DFT results

## the reaction Ru(PhEt)(chd)* → Ru(chd)* + PhEt* on Ru(0001) precovered with 7.5 NH per nm², 1.59 nm² cell, PhEt: ethylbenzene, chd: 1,3-cyclohexadiene
RPBE//rev-vdW-DF2 results
remark: the clean surface's value is doubtful; DFT didn't follow the whole path; it binds differently on the clean surface
transition-state destabilization relative to the clean surface, both energies referenced to the gas (positive = less stable): 0.46 eV